Calculated properties

amorphous InGaZnO4 of low density (4.75 g/cm³), O atom (bonded to 3 In at 2.07 to 2.11 Å), defect-free, quenched sample 2
functional: r2SCAN with semicore states
remark: such values missed their lab check; a learned potential made the glass
C_Q (e²qQ/h) of ¹⁷O: 4.86 MHz